Q: What does r2SCAN give for the Mn-Fe-Pd compound Mn$_3$Fe$_4$Pd (Fmmm)?
A: The formation enthalpy is 0.06 eV/atom.

Task: estimate the r2SCAN result for molybdenum oxide (Mo$_4$O$_5$) (I4$_1$/amd).
Answer: K$_0$ 156 GPa

Task: estimate the r2SCAN result for the (11-1) facet of calcium manganese beryllium phosphide (CaMnBeP$_2$) (P2$_1$/m).
Answer: ionization potential (IP) 3.81 eV

Q: What does r2SCAN give for LiBC$_7$ (Pnma)?
A: The cell volume per atom is 9.1 Å3/atom.

Q: What does r2SCAN+U give for gallium iron oxide (P6$_3$/mmc)?
A: The stabilisation energy of the lowest-energy order found (collinear or non-collinear) with respect to the candidate's own magnetic order is 18.4 meV per magnetic atom, the frozen-geometry noncollinear (NCL) energy gain is 23.6 meV per magnetic atom, the angle between the closest noncollinear magnetic moments is 120 deg, the noncollinear (NCL) energy gain ΔE vs. the lowest collinear (CL) state is 18.4 meV per magnetic atom, the energy lowering from the most stable planar or collinear to a non-coplanar spin structure is 0.0 meV per magnetic atom and the energy of the FM state above the lowest magnetic order (collinear or noncollinear) is 307 meV per magnetic atom.

Q: What does r2SCAN give for Sc2Fe3Rh (R-3m)?
A: The maximum atomic magnetic moment μ$_{max}$ is 2.77 Bohr magnetons, the magnetic polarization J is 0.84 T, the absolute DOS spin polarization at E$_F$ is 33 % and the lowest energy among non-FM spin configurations, referenced to FM is 183 meV per magnetic atom.

Task: estimate the r2SCAN+U result for LiNiMnRuO$_6$ (R3).
Answer: net magnetic moment μ 0.40 μ_B/atom

Q: What does r2SCAN give for Fe5Pt (P-3m1)?
A: The shear modulus μ is 82 GPa and the modulus of elasticity in tension is 215 GPa.